Calculated properties

r2SCAN+rVV10 on rev-vdW-DF2 geometries predicts that an ordered monolayer of the phosphonic acid C12H27O3P (R-PO(OH)2 → RPO3* + H2, R = dodecyl) on pristine (111) facet of Ni (4.81 molecules/nm², 1 per cell) (remark: this kind of calculation missed its lab check; such changes were mostly too negative) has a work function change upon coating of -0.96 eV.
harmonic transition-state theory on RPBE//rev-vdW-DF2 gives the reaction CH3OH* → CH2OH* + H* on Ir(211) precovered with 1.6 hfac per nm² (1.82 nm² cell, hfac: hexafluoroacetylacetonate) a base-10 logarithm of the forward reaction rate constant in s⁻¹ at 200 °C of 7.0, a base-10 logarithm of the forward reaction rate constant in s⁻¹ at 300 °C of 7.9, a base-10 logarithm of the forward reaction rate constant in s⁻¹ at 400 °C of 8.6 and a base-10 logarithm of the per-site reverse rate constant in s⁻¹ at 300 °C and unit coverages of 3.6.
DD-RSH-CAM predicts that a Pt atom occupying a Dy lattice site in C-type Dy2O3 (Wyckoff 24d, CN = 6 (O), d_avg = 2.28 Å) (remark: a charge may not be stable) has an emission linewidth at 300 K for hole capture by the 0 charge state of 0.84 eV.
r2SCAN+rVV10 predicts that a surface N atom (bonded to 3 Ga, and to O of the adsorbate; 0.1 Å below the adsorbate-free surface's top heavy atom) beside intact adsorbed O2 on bare GaN(10-10) surface (areal coverage of 1.01 per square nanometer) has a shortest N-Ga bond distance of 1.92 Å, a longest N–Ga bond length of 1.97 Å and a length of the N-O bond to the adsorbed species of 1.45 Å.
r2SCAN ΔSCF on r2SCAN+rVV10 geometries gives a C atom (bonded to 3 H and O; C-O 1.47 Å; one of 2 alike) of intact adsorbed SiPh(OMe)3 on amorphous Al2O3 with 7.2 OH per nm² (coverage 0.45 per nm²) (remark: not checked against measurements; one small patch, and a learned potential made the glass; the surface is metastable, as it has a lower form) a ΔBE(C 1s) referenced to C with 3 H neighbors and one O neighbor in gaseous SiPh(OMe)3 of -0.01 eV, an initial-state part of the C 1s shift (relative to C bonded to 3 H and O in gaseous SiPh(OMe)3) of 0.94 eV and a final-state (screening) part of the C 1s shift (relative to C bonded to 3 H and O in gaseous SiPh(OMe)3) of -0.95 eV.
r2SCAN+rVV10 gives sphalerite-type Al0.75Sc0.25N with 8.33% Si occupancy of the cation sites and 8.33% C occupancy of the anion sites (0 GPa, Al32Sc12Si4C4N44 quasirandom supercell, single configuration) an ECN of Al of 4.0, a mean Al bond length of 1.915 Å, an ECN of Sc of 4.0, a mean Sc bond length of 2.069 Å, an ECN of Si of 4.0 and a mean Si bond length of 1.817 Å.
HSE06 ΔSCF on r2SCAN+rVV10 geometries gives a Cl atom (in ClOS; bonded to S, and to Hf of the surface) of reacted SOCl2 (split into ClOS (on Hf and O) and Cl (on Hf)) on clean monoclinic HfO2(-111) slab (areal coverage of 0.76 per square nanometer) (remark: its lab check passed, but had no case like this; other products may be lower) an E_B(Cl 2p3/2) (adsorbate-free surface E_vac = 0, calibrated to one experimental line) of 204.20 eV.
transition-state theory on rev-vdW-DF2//r2SCAN+rVV10 gives the reaction Ge-O-H* + SiCl4 → Ge-O-SiCl3* + HCl (next cycle's ligand exchange; following O-H* + GeCl4 → O-GeCl3* + HCl and then O-GeCl3* + H2O → O-GeCl2(OH)* + HCl and then O-GeCl2(OH)* + H2O → O-GeCl(OH)2* + HCl and then O-GeCl(OH)2* + H2O → O-Ge(OH)3* + HCl; the grafted Ge is bonded to one O of the surface) on (101) surface of α-cristobalite SiO2 with 4.9 Q³ silanols per nm² (A_cell = 1.63 nm²) (remark: r2SCAN+rVV10 missed its lab check on barriers; a lower path may exist) a log10 of the barrier-crossing rate in s⁻¹ per vacant site from the gas phase at 100 °C and 1 Torr of -4.2, a log10 of the barrier-crossing rate in s⁻¹ per vacant site from the gas phase at 200 °C and 1 Torr of -3.1, a log10 of the barrier-crossing rate in s⁻¹ per vacant site from the gas phase at 300 °C and 1 Torr of -2.3, a log10 of the barrier-crossing rate in s⁻¹ per vacant site from the gas phase at 400 °C and 1 Torr of -1.7, a log10(k_f/s⁻¹) at 100 °C starting from the adsorbed pre-reaction complex of 1.8 and a log10(k_f/s⁻¹) at 200 °C starting from the adsorbed pre-reaction complex of 3.9.
rev-vdW-DF2 gives subsurface interstitial F under the Mo/Si-terminated tetragonal MoSi2(110) surface (1.9 F atoms/nm², most stable site 2.15 to 4.3 Å deep) (remark: metastable, as a structure with a displaced host atom lies over 1 eV lower) a greatest distance moved by a host atom of 0.94 Å and an energy penalty for host lattice deformation of 2.40 eV.
r2SCAN on r2SCAN+rVV10 geometries predicts that a Si atom (in a molecule with no bond to the surface; bonded to O and 3 C) of intact adsorbed SiMe3(OMe) on Si(100)-(2×1), with one OH and one H on each dimer, and every OH on the same side of the row (coverage 0.85 per nm²) (remark: the surface is metastable, as it has a lower form) has a ground-state partial charge on Si from Bader analysis of 2.88 e, a final-state Bader charge of Si, including the core-hole charge of 2.17 e and a screening electrons gained by the adsorbate with the core hole (Bader count, which overstates charge transfer) of 0.06.
rev-vdW-DF2 predicts that an interstitial N atom beneath the NiAl(100) surface with Al termination (most favorable subsurface site in the 2.15–4.3 Å depth range for the most weakly adsorbed atom at a coverage of 4.5 N atoms per nm² (3 per supercell), the rest left on the surface) has a lowest of three vibrational eigenfrequencies with only the N atom free to move of 437 1/cm, a middle of the three vibrational frequencies of N (host atoms fixed) of 459 1/cm and a N vibrational frequency (highest of three modes, frozen lattice) of 646 1/cm.
r2SCAN+rVV10 gives a surface O atom (bonded to 3 Mo, and to Ti of the adsorbate; 0.1 Å above the adsorbate-free surface's top heavy atom; one of 2 alike) beside reacted Ti(OiPr)4 (split into C9H21O3Ti (on Mo and O) and C3H7O (on Mo)) on Mo(110)-(2×1) with 0.5 ML of O in threefold hollow sites (areal coverage of 0.55 per square nanometer) (remark: other products may be lower) a shortest O-Mo bond distance of 2.02 Å, a longest O–Mo bond length of 2.20 Å and a length of the O-Ti bond to the adsorbed species of 2.07 Å.
DFT-HSE06 predicts that a near-interface Ga vacancy with 3 added H in an amorphous SiO2/amorphous InGaZnO4 stack (depth in a-InGaZnO4 = 2.6 Å, relative to interface 1) (remark: one site in one model; the passivant doesn't stay bonded at the defect) has a net spin moment of the cell at charge +6 of 2 Bohr magnetons and a largest atomic Hirshfeld spin population, on O, charge state +6 of 0.83 Bohr magnetons.
DFT-HSE06 gives the Cl–Sr complex (Cl_{O}–Sr_{Zr}) in monoclinic ZrO2 in P2_1/c (charge -2, spin 1/2, on the O site with 3 Zr at a mean 2.09 Å, about C1 symmetry, nucleus: Zr with 6 O at 2.03 to 2.30 Å and 1 Cl at 2.49 Å, with the most spin) (remark: not checked against measurements) a quadrupolar coupling constant of ⁹¹Zr of 37.8 MHz and a η_Q of 0.81.
r2SCAN+rVV10 predicts that the etch step *GaCl2 + HCl(g) → *GaCl2-Cl + H (on 1 As), where Cl is shared with Ga (HCl splitting its H-Cl bond; once the site has reacted with 2 HCl) on bare (110) surface of GaAs (A_cell = 1.35 nm²) (remark: charges from the smooth valence density) has a total QTAIM charge of the gas-derived atoms with the reaction products adsorbed of -0.78 e.
DFT-HSE06 predicts that the Mg–N complex (Mg_{In}–N_{O}) in cubic In2O3 (charge +1, spin 1/2, on the In site with 6 O at a mean 2.19 Å, about C1 symmetry, nucleus: In with 5 O at 2.16 to 2.20 Å and 1 N at 2.27 Å, 2.27 Å from the atom with the most spin) has an indium-115 quadrupole coupling constant eQV_zz/h of 127 MHz, a η_Q of 0.57, a spin-up minus spin-down electron count in the atom's Voronoi cell of -0.002 electrons, an integrated s spin density inside the atomic PAW sphere of -0.004 electrons, an atomic p spin population ρ_p (PAW sphere) of -0.002 electrons and a d-projected spin magnetization within the atom's PAW sphere of 0.003 electrons.
r2SCAN+rVV10 gives polar orthorhombic (Pca21) HfO2 with La on 6.25% of the cation sites and W on 3.12% of the cation sites (stress-free, one quasi-random Hf29La2WO64 cell) (remark: not checked against measurements) an average high-frequency dielectric constant ε_∞ of 4.80.
r2SCAN+rVV10 predicts that a single Ti adatom at a B step (with a triangular microfacet) of Al(111) (remark: this method missed its lab check on metal adatoms; functionals disagree on its spin; one such structure, met by chance) has an atomic adsorption energy with respect to the isolated atom, once incorporated into or reconstructing the surface of -4.963 eV.
DFT-r2SCAN predicts that a suspended (001)-oriented film, 1.07 nm in thickness, of TiSi2 in Fddd (axes a, b, c in increasing length, film of 5 atomic layers with an ordered Cl adsorbate layer of 5.1 atoms per nm² on top, conduction along [1-10] at 300 K) (remark: not checked against measurements; for the clean film: magnetic here, unlike the bulk, perhaps spuriously; for the clean film: functionals differ widely on its moments) has a ballistic conductance normalized to the clean-film value in the same crystallographic direction of 0.910.
optB88-vdW//rev-vdW-DF2 gives the dissociation AlH2(Me-amd)* → AlH2* + Me-amd* on the Al/Ru-terminated RuAl(110) surface (Me-amd: N,N'-dimethylacetamidinate) (remark: this method puts whole depositions too far uphill) a reaction energy for separately adsorbed reactants and products of 0.85 eV.
rev-vdW-DF2 on r2SCAN+rVV10 geometries gives the reaction Si-O + H2S → Si-SH + H-O of one molecule with one Si-O bond in amorphous SiOCN with 11 at.% H (Si40O40N18C10H14 model) (at one 1.68 Å bond picked for a low product, with the attacked Si bonded to 2 O, 1 N and 1 C, and the leaving O to 2 Si at an angle of 153° to the bond) (remark: barely checked against measurements; the glass is a bond-switching model; probably about 0.2 eV too low, to judge by coupled cluster on molecules) a reaction barrier measured from the free molecule and the empty glass of 1.41 eV and an E_act with respect to the molecule's most favorable state next to the bond of 2.05 eV.
rev-vdW-DF2 gives CH3CH2I adsorbed on Rh(111) precovered with 1.9 (Cp) per nm² (1.57 nm² cell) a net atoms-in-molecules (AIM) charge of the adsorbate of 0.14 e, a change in work function due to adsorption of -0.30 eV and a highest harmonic vibrational frequency of the adsorbate of 3037 1/cm.
HSE06 on r2SCAN geometries gives an Sb atom dissolved interstitially in amorphous SiBCN with 8% H content (ensemble mean over amorphous models, lowest-energy site in each) (remark: not checked against measurements; the glass is a bond-switching model; the guest binds to a flaw of the glass in some cells; an electronic state is unsure; charge or spin leaves the guest in some cells) a charge-state transition level (+/0) referenced to the VBM of 1.13 eV.
DFT-HSE06 predicts that the Hf–vacancy complex (Hf_{Si}–V_{N}) in β-Si3N4 (charge 0, spin 1/2, on the N site with 3 Si at a mean 1.73 Å, about Cs symmetry, nucleus: N with 2 Si at 1.71 Å and 1 Hf at 2.07 Å, 2.07 Å from the atom with the most spin) (remark: the sign means little, as η is near 1) has a ¹⁴N nuclear quadrupole coupling constant of -1.57 MHz and a η_Q of 0.96.
CCSD(T)//ωB97X-D3(BJ) predicts that the gas-phase dissociative electron attachment e⁻ + TaEtCl3 → TaCl3⁻ + C2H5 (remark: not checked against measurements; a ground state's spin is unsure) has a reaction threshold energy from thermochemistry at 0 K of 1.35 eV.
r2SCAN+rVV10 gives a freestanding Hf0.5Zr0.5O2 membrane with (-111) faces and 6 cation layers, derived from the monoclinic P21/c polymorph (alternate hafnium and zirconium planes, bare faces, 2 neodymium in place of hafnium and 1 oxygen vacancy per 44 Å² cell, dopants in the first cation layer from the surface) (remark: not checked against measurements; the k-mesh can miss a band edge; 4f levels left out) a vacuum level on the side nearer the dopants minus the valence band edge energy of 5.46 eV, a VBM depth below the far-side vacuum level of 6.83 eV, a depth of the conduction band minimum below the vacuum level of the face near the dopants of 1.62 eV, an EA (far face) of 2.99 eV and a calculated E_gap (counting any surface states) of 3.84 eV.
r2SCAN+rVV10 predicts that an F atom (in F3S, which has no bond to the surface; bonded to S; F-S 1.57 Å; one of 2 alike) of reacted SF6 (split into F3S (with no bond to the surface), F (on In), F (on As) and F (on Ga)) on bare In0.5Ga0.5As(110) (coverage 0.69 per nm²) (remark: the alloy is an ordered stand-in; other products may be lower) has a Δz above the uppermost heavy atom of the adsorbate-free surface of 3.4 Å.
RPBE//rev-vdW-DF2 predicts that CH3 loss from SiH(CH3)3* to give SiH(CH3)2* and CH3* on Ru(0001) with a pre-existing adlayer of 5.9 CH3 per nm² (slab cell with a surface area of 1.02 nm²) (remark: any barrier to entering the layer is left out; only an estimate, as no saddle converged) has an apparent activation energy relative to the gas-phase reactant of 1.76 eV.
r2SCAN molecular dynamics predicts that the recoil ejection of Cl from the surface of surface of amorphous InGaZnO4, initially bare, with 3.4 HCl per nm² added (T = 0 K, cell area A = 1.16 nm², outward recoil ⊥ surface, Cl bound to 1 surface In, height −0.01 Å relative to the topmost atom) (remark: not checked against measurements; the fragment may still share charge with the slab where its flight was stopped; a learned potential made the glass) has an estimated outward kinetic energy E_k retained by the chlorine atom after ejection by a recoil of 4.921 eV of 0.26 eV.
DFT-r2SCAN gives CoAl in Pm-3m (one-dimensional strain normal to (111), laterally clamped) (remark: run without spin, though a magnetic state lies lower at the highest stress) a length of the most stretched Co–Al bond at 15% tensile strain of 2.808 Å, a length of the most stretched Co–Al bond at 18% tensile strain of 2.882 Å, a length of the most stretched Co–Al bond at 21% tensile strain of 2.955 Å, a length of the most stretched Co–Al bond at 24% tensile strain of 3.028 Å, a length of the most stretched Co–Al bond at 27% tensile strain of 3.101 Å and a length of the most stretched Co–Al bond at 30% tensile strain of 3.175 Å.
ωB97M(2) with measured sublimation enthalpies and rev-vdW-DF2's formation energy of the solid gives the reaction 5 MoCl4(g) + 29/3 SiH3CH3(g) → Mo5Si3(s) + 20/3 SiCl3CH3(g) + 13 H2(g) + 3 CH4(g) (remark: the same calculation in ωB97M-V missed its lab check) an enthalpy change of the reaction at 298 K of -23.45 eV.
B2GP-PLYP-D3(BJ)//ωB97X-D3(BJ) predicts that the gas-phase dissociative ionization e⁻ + Mg(OH)(hfac) → Mg(hfac) + OH⁺ + 2 e⁻ (hfac: hexafluoroacetylacetonato) (remark: not checked against measurements) has a reaction threshold energy from thermochemistry at 0 K of 17.73 eV.